[1-10]-axis Σ11 (332) symmetric tilt CSL boundary with ruthenium solute atoms in body-centred cubic molybdenum, solute coverage 1.07 atoms/nm²
functional: DFT-PBEsol
remark: the same calculation in r2SCAN missed its lab check
lowest segregation energy E_seg,min with respect to the most stable solute site in bulk Mo (negative if bound): -1.25 eV

amorphous In-Ga-Zn oxide (In:Ga:Zn = 4:1:1), O atom (bonded to 4 In; 2.77 Å from the defect) at an O vacancy holding one H (charge +1; as H on metal; the missing O was bonded to 3 In and 1 Zn; nearest metals In at 2.2 Å, In at 2.3 Å, Zn at 2.5 Å, In at 2.6 Å and Ga at 3.3 Å)
functional: LAK on r²SCAN geometries
remark: such values missed their lab check; a learned potential made the glass
electric quadrupole coupling constant C_Q of the O-17 nucleus: 2.47 MHz

clean GaAs(110) slab, F atom (bonded to Ga of the surface; F-surface Ga 1.76 Å) of reacted NF3 (split into FN (on As and Ga) and 2 × F (on Ga)), adsorbed at a surface density of 0.74 × 10¹⁴ per cm²
functional: HSE06 ΔSCF on r²SCAN+rVV10 geometries
remark: not checked against measurements; other products may be lower
F 1s binding energy minus that of F bonded to N in gaseous NF3: -6.47 eV

C-type Y2O3, complex formed by a F dopant on an O site and a Si dopant on an Y site, C1-symmetric defect with net charge +2
functional: DFT (r2SCAN)
interatomic distance d_Si–O from the defect Si, averaged over 4 adjacent O atoms: 1.686 Å
interatomic distance d_F–Y from the defect F, averaged over 3 adjacent Y atoms: 2.273 Å
net integrated spin magnetization: 0 Bohr magnetons

ScAl (Pm-3m), free-standing (100) nanofilm (thickness 1.86 nm), 11 atomic layers, symmetric Al termination
functional: PBEsol on rescaled r²SCAN geometries
density of states at the Fermi level: 0.429 states/(eV atom)

gaseous CrO2(NEtMe)2, name: bis(ethylmethylamido)dioxochromium
functional: PBE0-D3(BJ)//ωB97X-D3(BJ)
remark: not checked against measurements; the double hybrid and the other functionals disagree
VIE: 7.58 eV
AIE: 7.26 eV
EA (vertical): 1.11 eV
AEA: 2.00 eV
anion VDE: 2.51 eV

a-Ga2O3, O atom (bonded to 3 Ga at 1.83 to 2.00 Å) (the higher in coupling of 2 such), quenched sample no. 7, free of defects
functional: DFT (r2SCAN)
remark: such values missed their lab check; a learned potential made the glass
electric quadrupole coupling constant C_Q of the O-17 nucleus: 5.02 MHz
EFG tensor asymmetry: 0.38

adsorbate-free monoclinic HfO2(-111), band of the antisymmetric Hf-O stretch of O bonded to two Hf (one mode per cell) at the reacting site after the step HfCl3* → HfCl2* + Cl* (earlier: HfCl4 dissociates at its bond to Cl), A_cell = 1.3 nm²
functional: rev-vdW-DF2
remark: the product may have lower forms
bond length averaged over the stretching bonds: 1.948 Å